DFT results

We ran TASK on the As_Ga substitutional defect near the HfO₂/GaAs(110) interface (1.1 Å deep in GaAs, measured from interface 2 (lower (110) face of GaAs against HfO₂), 3 As + 1 O neighbours) (remark: one site in one model; includes a wider rearrangement of the stack; not converged with the cell's size; the same calculation in HSE06 missed its lab check) and found that its effective correlation energy U (charge 0) is 1.33 eV. When B on the N site in c-boron nitride (charge -1, spin 1/2, about C3v symmetry, nucleus: B with 4 B at 1.60 to 1.73 Å, part of the defect and with the most spin) is calculated with HSE (remark: in a test radical the isotropic part was over 25% off the all-electron value), the principal ¹¹B hyperfine value (smallest in size) is -30.6 MHz, the principal ¹¹B hyperfine value (middle in size) is -30.6 MHz, the principal ¹¹B hyperfine value (largest in size) is 65.9 MHz and the core-polarization part of the isotropic ¹¹B hyperfine coupling is -39.1 MHz. We ran GGA-PBEsol on polar orthorhombic (Pca21) ZrO₂ with La on 3.12% of the cation sites and V on 3.12% of the cation sites (zero external stress, one Zr₃₀LaVO₆₄ SQS supercell, one domain, index 1 for the long axis and 3 for the polar axis, pointing along P relative to fluorite) (remark: not checked against measurements) and found that its piezoelectric constant e33 is -1.87 C/m², its piezoelectric constant e31 is -2.33 C/m², its piezoelectric constant e32 is -2.01 C/m², its piezoelectric constant e15 is -0.41 C/m² and its piezoelectric constant e24 is 0.82 C/m². We ran rev-vdW-DF2 on H_ad on Rh(100) (remark: this method missed its lab check) and found that its formation energy (against H2(g)) is -0.52 eV.